compound	space group	system	functional	remark	result
Sn2Si6C7Ge	P3m1	ε_biax = -2% in the (0001) plane	PET-MAD-S 1.6 (machine-learned potential)	-	atomic volume 12.5 Å3/atom
PdP2	C2/c	+1.5% biaxial strain in the (001) plane, other dimensions held	GGA-PBEsol	without LO-TO splitting	maximum zone-center phonon frequency (no LO-TO splitting) 440 cm⁻¹